First-principles data

A defect pair of an interstitial hydrogen atom and a hafnium-on-aluminum substitution (H_{i}–Hf_{Al}) in rhombohedral LaAlO3 (minimum-energy configuration at every charge state) was studied in DFT-r2SCAN (remark: rough, as the host's stress is far from linear; not checked against measurements), where its pressure coefficient of the transition level's height above the valence band (+1/0) equals 3 meV/GPa and its pressure coefficient of the transition level's depth below the conduction band (+1/0) equals -9 meV/GPa.